First-principles data

the PbHfO$_3$/La$_{0.5}$Bi$_{0.5}$Al$_{0.25}$Lu$_{0.75}$O$_3$ heterojunction (substrate: PbHfO$_3$(001)) was studied in a dielectric-dependent hybrid + SOC, where its computed bandgap of the first layer equals 3.484 eV and its computed bandgap of the second layer equals 4.109 eV.
Within HSE06 + SOC, the Al$_x$Ga$_{1-x}$N (x = 0.0625)/In$_x$Al$_{1-x}$N (x = 0.25) heterojunction (substrate: GaN(10$\bar{1}$0)) is found to have a computed bandgap of the first layer of 3.323 eV.